Simulation summary

Task: estimate the rev-vdW-DF2 result for Ir(CH3NC(CH3)NCH2)(CO)2* on Ir(111).
Answer: Ir–N bond distance in the adsorbate 2.40 Å and longest C–O bond in the adsorbed species 1.19 Å